First-principles data

Calculations on N replacing O (N_O) in MgGa4O7 (C2/c) (site 8f at 0.2 0.44 0.06) with r²SCAN with HSE06 band edges (remark: further charges may be stable) yield an emission bandwidth at 300 K for electron capture by a center of charge 0 of 0.67 eV.

Calculations on Mg replacing Ga (Mg_Ga) in ZnGaAlO4 (Imma) with r²SCAN with HSE06 band edges (remark: further charges may be stable) yield an emission bandwidth at 300 K for electron capture by a center of charge 0 of 0.67 eV.

Calculations on Si vacancy in MnAlSi (I4mm) with r²SCAN with HSE06 band edges (remark: further charges may be stable) yield a PL FWHM (300 K, hole capture, initial charge -4) of 0.23 eV.

With HSE, we obtain for interstitial O in Li3NbO4 (I-43m) an emission bandwidth at 300 K for electron capture by a center of charge +1 of 0.95 eV.

Calculations on Li replacing Ca (Li_Ca) in CaY2O4 (Cmcm) with r²SCAN with HSE06 band edges yield an emission bandwidth at 300 K for electron capture by a center of charge 0 of 0.68 eV.

Calculations on interstitial C in 21R-SiC (R3m) with r²SCAN with HSE06 band edges yield a PL FWHM (300 K, hole capture, initial charge 0) of 0.50 eV.

Calculations on a missing Sr atom (v_Sr) in ordered Sr0.5Ca0.5O (I41/amd) with r²SCAN with HSE06 band edges yield an emission bandwidth at 300 K for electron capture by a center of charge -1 of 0.55 eV.

Calculations on a Mg self-interstitial (Mg_i) in Mg2VN3 (Cmc21) with r²SCAN with HSE06 band edges (remark: further charges may be stable) yield a PL FWHM (300 K, hole capture, initial charge +1) of 0.45 eV.

Calculations on S replacing O (S_O) in MgSeO4 (magnesium selenate) (Pnma) (site 4c at 0.12 0.25 0.79) with r²SCAN with HSE06 band edges (remark: further charges may be stable) yield an emission bandwidth at 300 K for electron capture by a center of charge +1 of 0.74 eV.

With r²SCAN+rVV10 with HSE06 band edges, we obtain for a missing Se atom (v_Se) in In2TeSe4 (I4/m) (remark: further charges may be stable) a PL FWHM (300 K, hole capture, initial charge -2) of 0.39 eV.

With r²SCAN with HSE06 band edges, we obtain for N replacing O (N_O) in tilasite (CaMg(AsO4)F) (site 8f at 0.11 0.22 0.62) an emission bandwidth at 300 K for electron capture by a center of charge 0 of 0.82 eV.

Calculations on a missing O atom (v_O) in Ca4Bi2O (I4/mmm) with r²SCAN+rVV10 with HSE06 band edges (remark: further charges may be stable) yield a PL FWHM (300 K, hole capture, initial charge 0) of 0.28 eV.

With r²SCAN with HSE06 band edges, we obtain for a missing Al atom (v_Al) in ordered Sr2.5Ca0.5AlO4F (Fmm2) an emission bandwidth at 300 K for electron capture by a center of charge -2 of 0.71 eV.

Calculations on a missing Sr atom (v_Sr) in SrY2O4 (strontium yttrium oxide) (Cmcm) with r²SCAN with HSE06 band edges (remark: further charges may be stable) yield an emission bandwidth at 300 K for electron capture by a center of charge -1 of 0.65 eV.

With r²SCAN with HSE06 band edges, we obtain for N replacing O (N_O) in orthorhombic perovskite calcium titanate (site 8d at 0.21 0.54 0.71) (remark: further charges may be stable; By its imaginary polar vibration the perfect crystal would distort at 0 K, and these numbers are for the undistorted form) an emission bandwidth at 300 K for electron capture by a center of charge 0 of 0.68 eV.

With r²SCAN with HSE06 band edges, we obtain for a missing Sr atom (v_Sr) in SrY2Si3O10 (P-1) an emission bandwidth at 300 K for electron capture by a center of charge -1 of 0.79 eV.